Within rMS-RPBEl, PtAg3 (space group I4/mmm) is found to have a formation energy of 0.04 eV/atom.
barium zincate (space group R-3m) was studied in DFT (PBEsol), where its lattice constant a equals 4.072 Å, its lattice constant c equals 18.14 Å, its density equals 4.488 g/cm³, its mean distance to the nearest neighbour equals 1.981 Å, its shortest distance from O to its first shell of neighbours equals 1.749 Å and its longest distance from O to its first shell of neighbours equals 1.749 Å.
Within optB88-vdW, WMnFeAl (space group F-43m) (+2% biaxial strain in the (001) plane, other dimensions held) is found to have a density of states within about 0.2 eV of the Fermi level of 0.225 states/eV per atom, a mean Fermi velocity of 2.101 10⁵ m/s, an energy relative to the unstrained cell of 17.20 meV/atom and a mean in-plane stress, positive in tension of 10.55 GPa.
Within HISS, Zr4GeSi (space group I422) (under biaxial strain of -4.5% in the (100) plane) (remark: without LO-TO splitting) is found to have a highest zone-center phonon of 362 cm-1.